Relaxed structures from a DFT study of the step MoO2Cl2 → MoO2Cl* + Cl* on bare anatase TiO2(101)

They can include metastable forms, forms that only their symmetry keeps from distorting, and reference structures, such as a clean host or a free molecule. Many lattices were held, and may come from another functional. Learned potentials proposed many of the starting structures, and made any amorphous part.

A slab (2 Cl, 1 Mo, 98 O and 48 Ti atoms), relaxed in r2SCAN+rVV10 with the first 36 atoms held:
149
Lattice="11.3252 0 0 0 10.2475 0 0 0 26" pbc="T T F"
O 3.773 1.525 4.75
O 7.548 1.525 4.75
O 11.323 1.525 4.75
O 1.886 6.649 4.75
O 5.661 6.649 4.75
O 9.436 6.649 4.75
O 1.886 3.627 5.41
O 5.661 3.627 5.41
O 9.436 3.627 5.41
O 3.773 8.751 5.41
O 7.548 8.751 5.41
O 11.323 8.751 5.41
Ti 3.774 3.12 5.628
Ti 7.549 3.12 5.628
Ti 11.324 3.12 5.628
Ti 1.886 8.243 5.628
Ti 5.661 8.243 5.628
Ti 9.436 8.243 5.628
Ti 3.773 0.345 6.158
Ti 7.548 0.345 6.158
Ti 11.323 0.345 6.158
O 3.773 5.083 6.152
O 7.548 5.083 6.152
O 11.324 5.083 6.152
Ti 1.885 5.469 6.158
Ti 5.66 5.469 6.158
Ti 9.435 5.469 6.158
O 1.886 10.207 6.152
O 5.661 10.207 6.152
O 9.436 10.207 6.152
O 3.774 2.171 7.128
O 7.549 2.171 7.128
O 11.324 2.171 7.128
O 1.886 7.295 7.128
O 5.661 7.295 7.128
O 9.436 7.295 7.128
O 1.887 5.039 8.204
O 5.659 5.044 8.199
O 9.437 5.045 8.2
O 3.773 10.164 8.21
O 7.549 10.165 8.202
O 11.322 10.162 8.217
Ti 1.885 6.796 9.043
Ti 3.778 1.665 9.07
Ti 7.549 1.672 9.07
Ti 11.319 1.652 9.069
O 1.885 2.067 9.119
O 5.661 2.071 9.122
O 9.437 2.069 9.123
Ti 5.661 6.801 9.068
Ti 9.437 6.801 9.067
O 0.002 7.198 9.125
O 3.769 7.198 9.124
O 7.549 7.202 9.117
O -0.001 3.566 9.686
O 3.773 3.565 9.691
O 7.549 3.567 9.694
Ti 5.66 3.955 9.742
Ti 9.441 3.952 9.741
O 1.885 8.687 9.704
O 5.659 8.692 9.701
O 9.438 8.691 9.705
Ti 7.549 9.078 9.747
Ti 1.882 3.922 9.753
Ti 0.001 9.069 9.787
Ti 3.77 9.074 9.764
O 0.01 0.618 10.609
O 3.763 0.62 10.604
O 7.548 0.616 10.591
O 1.88 5.733 10.582
O 5.663 5.744 10.586
O 9.438 5.745 10.588
O 1.882 3.525 11.736
O 9.458 3.549 11.702
O 5.644 3.55 11.707
O -0.001 8.663 11.749
O 3.771 8.669 11.728
O 7.551 8.669 11.716
Ti 9.435 5.347 12.549
Ti 1.882 5.358 12.465
Ti 3.785 0.207 12.567
Ti 7.55 0.212 12.562
Ti 11.313 0.186 12.572
O 5.658 0.599 12.613
O 9.441 0.599 12.61
Ti 5.66 5.346 12.552
O 0.002 5.726 12.617
O 3.769 5.734 12.591
O 7.547 5.737 12.594
O 1.885 0.604 12.652
O 7.548 2.099 13.144
O 0.001 2.084 13.239
O 3.773 2.081 13.235
Ti 5.664 2.501 13.238
Ti 9.436 2.496 13.231
O 1.885 7.21 13.203
O 5.659 7.215 13.201
O 9.439 7.209 13.22
Ti 1.881 2.441 13.31
Ti 0.003 7.591 13.338
Ti 3.769 7.604 13.273
Ti 7.549 7.62 13.25
O 1.903 4.299 14.064
O 5.657 4.267 14.085
O 9.416 4.262 14.076
O 3.769 9.376 14.105
O 7.553 9.387 14.098
O 11.322 9.38 14.122
O 5.729 2.043 15.177
O 9.37 2.04 15.169
O 3.773 7.146 15.217
O 7.536 7.152 15.195
O 1.892 2.126 15.35
O 0.015 7.155 15.267
Ti 1.883 3.952 15.881
O 11.318 4.317 16.043
Ti 5.656 3.875 16.131
Ti 9.453 3.892 16.106
O 3.772 4.273 16.111
O 7.545 4.268 16.123
Ti 3.819 9.009 16.122
Ti 11.276 8.974 16.137
O 5.676 9.375 16.119
O 9.424 9.368 16.131
Ti 7.553 8.975 16.159
O 1.88 9.451 16.163
Ti 5.682 1.105 16.683
Ti 9.417 1.115 16.681
Ti 7.539 6.204 16.697
O 3.815 0.626 16.808
O 11.279 0.624 16.823
Ti 3.79 6.234 16.771
O 7.552 0.572 16.936
Ti 1.867 0.916 16.932
O 1.909 5.696 16.927
O 5.664 5.707 16.924
O 9.414 5.719 16.905
Ti 11.292 6.214 16.901
O 5.642 2.708 17.545
O 9.483 2.724 17.528
O 7.543 7.815 17.564
O 3.792 7.878 17.556
O 11.303 7.883 17.606
O 1.759 3.009 17.731
O 0.145 5.235 18.787
Cl 1.914 0.409 19.124
Mo 1.548 4.23 19.061
Cl 3.538 5.297 19.481
O 1.243 3.387 20.467

A slab (2 Cl, 1 Mo, 98 O and 48 Ti atoms), relaxed in rev-vdW-DF2 with the first 36 atoms held:
149
Lattice="11.3252 0 0 0 10.2475 0 0 0 26" pbc="T T F"
O 3.773 1.525 4.75
O 7.548 1.525 4.75
O 11.323 1.525 4.75
O 1.886 6.649 4.75
O 5.661 6.649 4.75
O 9.436 6.649 4.75
O 1.886 3.627 5.41
O 5.661 3.627 5.41
O 9.436 3.627 5.41
O 3.773 8.751 5.41
O 7.548 8.751 5.41
O 11.323 8.751 5.41
Ti 3.774 3.12 5.628
Ti 7.549 3.12 5.628
Ti 11.324 3.12 5.628
Ti 1.886 8.243 5.628
Ti 5.661 8.243 5.628
Ti 9.436 8.243 5.628
Ti 3.773 0.345 6.158
Ti 7.548 0.345 6.158
Ti 11.323 0.345 6.158
O 3.773 5.083 6.152
O 7.548 5.083 6.152
O 11.324 5.083 6.152
Ti 1.885 5.469 6.158
Ti 5.66 5.469 6.158
Ti 9.435 5.469 6.158
O 1.886 10.207 6.152
O 5.661 10.207 6.152
O 9.436 10.207 6.152
O 3.774 2.171 7.128
O 7.549 2.171 7.128
O 11.324 2.171 7.128
O 1.886 7.295 7.128
O 5.661 7.295 7.128
O 9.436 7.295 7.128
O 1.886 5.031 8.225
O 5.659 5.036 8.22
O 9.438 5.037 8.221
O 3.773 10.156 8.231
O 7.549 10.157 8.223
O 11.323 10.153 8.239
Ti 11.319 1.646 9.086
Ti 3.778 1.659 9.088
Ti 7.549 1.666 9.088
O 1.885 2.069 9.124
O 5.661 2.073 9.125
O 9.438 2.071 9.127
Ti 1.885 6.79 9.06
Ti 5.662 6.795 9.086
Ti 9.437 6.794 9.085
O 0.002 7.2 9.129
O 3.769 7.199 9.127
O 7.549 7.203 9.121
O -0.001 3.565 9.735
O 3.773 3.564 9.739
O 7.549 3.566 9.742
O 5.659 8.691 9.748
Ti 1.882 3.925 9.791
Ti 5.66 3.958 9.778
Ti 9.441 3.955 9.779
O 1.886 8.686 9.753
O 9.438 8.69 9.752
Ti 0.001 9.072 9.826
Ti 3.77 9.077 9.8
Ti 7.549 9.081 9.784
O 0.01 0.627 10.644
O 3.763 0.629 10.638
O 7.548 0.624 10.625
O 1.88 5.743 10.618
O 5.663 5.752 10.621
O 9.438 5.753 10.623
O 1.883 3.524 11.793
O 5.645 3.546 11.76
O 9.458 3.545 11.756
O -0.001 8.66 11.804
O 3.771 8.666 11.781
O 7.551 8.665 11.769
Ti 1.883 5.358 12.514
Ti 3.784 0.209 12.616
Ti 7.55 0.214 12.613
Ti 11.315 0.186 12.621
Ti 5.661 5.347 12.604
Ti 9.436 5.348 12.601
O 3.769 5.74 12.631
O 7.548 5.742 12.635
O 1.885 0.613 12.688
O 5.657 0.605 12.653
O 9.442 0.604 12.652
O 0.002 5.734 12.656
O 7.549 2.103 13.227
O 0.001 2.088 13.323
O 3.773 2.085 13.318
Ti 5.664 2.511 13.309
Ti 9.437 2.506 13.303
O 1.886 7.212 13.286
O 5.659 7.219 13.282
O 9.439 7.212 13.304
Ti 3.769 7.614 13.343
Ti 7.549 7.631 13.321
Ti 1.881 2.451 13.385
Ti 0.004 7.6 13.414
O 1.901 4.314 14.136
O 9.421 4.275 14.144
O 5.655 4.28 14.153
O 0.003 9.394 14.19
O 3.765 9.391 14.171
O 7.553 9.4 14.163
O 5.73 2.048 15.265
O 9.371 2.045 15.258
O 3.774 7.152 15.303
O 7.534 7.157 15.283
O 1.891 2.132 15.439
O 0.018 7.159 15.357
Ti 1.882 3.957 15.962
O 11.318 4.327 16.128
Ti 5.656 3.885 16.218
Ti 9.452 3.902 16.193
O 3.773 4.283 16.188
O 7.545 4.28 16.192
Ti 3.817 9.019 16.205
Ti 7.552 8.985 16.245
Ti 11.279 8.982 16.219
O 5.676 9.386 16.186
O 9.425 9.378 16.198
O 1.881 9.461 16.244
Ti 5.684 1.117 16.783
Ti 9.416 1.127 16.782
Ti 7.538 6.216 16.798
O 3.816 0.638 16.918
O 11.277 0.634 16.934
Ti 3.789 6.247 16.868
Ti 1.868 0.927 17.047
O 1.912 5.703 17.039
O 5.664 5.714 17.038
O 9.413 5.729 17.016
Ti 11.295 6.227 17.007
O 7.552 0.576 17.051
O 5.644 2.726 17.65
O 9.478 2.743 17.632
O 7.542 7.835 17.669
O 3.794 7.898 17.657
O 11.303 7.904 17.71
O 1.765 3.01 17.835
O 0.137 5.24 18.901
Cl 1.916 0.397 19.236
Mo 1.552 4.233 19.176
Cl 3.537 5.31 19.612
O 1.246 3.375 20.588

A slab (2 Cl, 1 Mo, 98 O and 48 Ti atoms), relaxed in PBEsol with the first 36 atoms held:
149
Lattice="11.3252 0 0 0 10.2475 0 0 0 26" pbc="T T F"
O 3.773 1.525 4.75
O 7.548 1.525 4.75
O 11.323 1.525 4.75
O 1.886 6.649 4.75
O 5.661 6.649 4.75
O 9.436 6.649 4.75
O 1.886 3.627 5.41
O 5.661 3.627 5.41
O 9.436 3.627 5.41
O 3.773 8.751 5.41
O 7.548 8.751 5.41
O 11.323 8.751 5.41
Ti 3.774 3.12 5.628
Ti 7.549 3.12 5.628
Ti 11.324 3.12 5.628
Ti 1.886 8.243 5.628
Ti 5.661 8.243 5.628
Ti 9.436 8.243 5.628
Ti 3.773 0.345 6.158
Ti 7.548 0.345 6.158
Ti 11.323 0.345 6.158
O 3.773 5.083 6.152
O 7.548 5.083 6.152
O 11.324 5.083 6.152
Ti 1.885 5.469 6.158
Ti 5.66 5.469 6.158
Ti 9.435 5.469 6.158
O 1.886 10.207 6.152
O 5.661 10.207 6.152
O 9.436 10.207 6.152
O 3.774 2.171 7.128
O 7.549 2.171 7.128
O 11.324 2.171 7.128
O 1.886 7.295 7.128
O 5.661 7.295 7.128
O 9.436 7.295 7.128
O 1.886 5.049 8.207
O 5.658 5.055 8.2
O 9.438 5.056 8.201
O 3.773 10.174 8.212
O 7.549 10.175 8.203
O 11.323 10.172 8.22
Ti 1.885 6.808 9.045
Ti 3.778 1.677 9.073
Ti 7.549 1.685 9.073
Ti 11.319 1.664 9.072
O 1.885 2.082 9.118
O 5.66 2.086 9.119
O 9.437 2.084 9.121
Ti 5.661 6.814 9.071
Ti 9.437 6.814 9.071
O 0.003 7.213 9.124
O 3.769 7.213 9.121
O 7.549 7.217 9.114
O -0.001 3.576 9.689
O 3.772 3.575 9.693
O 7.549 3.578 9.694
Ti 5.659 3.967 9.738
Ti 9.441 3.964 9.738
O 1.886 8.698 9.707
O 5.659 8.702 9.703
O 9.439 8.701 9.708
Ti 7.549 9.091 9.744
Ti 1.882 3.934 9.755
Ti 0.002 9.082 9.788
Ti 3.77 9.087 9.762
O 0.01 0.631 10.609
O 3.762 0.632 10.603
O 7.547 0.628 10.59
O 1.881 5.746 10.583
O 5.663 5.756 10.585
O 9.438 5.757 10.587
O 1.883 3.544 11.743
O 5.645 3.568 11.707
O 9.457 3.567 11.702
O 3.77 8.687 11.731
O 7.551 8.687 11.717
O 0.001 8.682 11.753
Ti 1.882 5.378 12.469
Ti 3.782 0.225 12.572
Ti 7.55 0.23 12.565
Ti 11.315 0.204 12.576
O 5.657 0.619 12.611
O 9.441 0.618 12.609
Ti 5.661 5.364 12.556
Ti 9.436 5.365 12.553
O 0.002 5.749 12.614
O 3.769 5.755 12.591
O 7.548 5.758 12.592
O 1.885 0.625 12.653
O 7.548 2.114 13.148
O 0.002 2.1 13.244
O 3.772 2.099 13.239
Ti 5.663 2.518 13.232
Ti 9.437 2.513 13.226
O 1.885 7.226 13.21
O 5.659 7.231 13.205
O 9.439 7.225 13.225
Ti 7.549 7.638 13.246
Ti 1.881 2.463 13.318
Ti 0.003 7.611 13.341
Ti 3.77 7.623 13.272
O 1.899 4.321 14.068
O 5.658 4.285 14.083
O 9.418 4.28 14.075
O 3.769 9.396 14.106
O 7.552 9.405 14.097
O 11.322 9.4 14.124
O 5.724 2.068 15.174
O 9.375 2.066 15.166
O 3.773 7.172 15.22
O 7.537 7.177 15.193
O 0.018 7.179 15.272
O 1.892 2.156 15.361
Ti 1.884 3.982 15.888
O 11.316 4.346 16.049
Ti 5.658 3.899 16.133
Ti 9.451 3.914 16.11
O 3.775 4.304 16.111
O 7.546 4.293 16.124
Ti 3.821 9.031 16.129
Ti 11.275 8.995 16.143
O 5.676 9.397 16.123
O 9.424 9.391 16.136
Ti 7.552 8.999 16.16
O 1.881 9.469 16.174
Ti 5.682 1.127 16.675
Ti 9.417 1.136 16.672
Ti 7.539 6.229 16.692
O 3.817 0.647 16.812
O 11.278 0.647 16.825
Ti 3.796 6.257 16.77
O 7.551 0.595 16.931
Ti 1.867 0.936 16.932
O 1.913 5.717 16.944
O 5.666 5.73 16.928
O 9.411 5.743 16.911
Ti 11.285 6.236 16.904
O 5.645 2.729 17.542
O 9.477 2.744 17.525
O 7.542 7.838 17.564
O 3.799 7.903 17.559
O 11.296 7.909 17.61
O 1.764 3.049 17.737
O 0.141 5.278 18.784
Mo 1.568 4.294 19.044
Cl 1.912 0.472 19.12
Cl 3.538 5.375 19.479
O 1.29 3.456 20.465
